TlPu2Cl6 in C2/m by r²SCAN+U => formation energy from the elements -2.1 eV atom⁻¹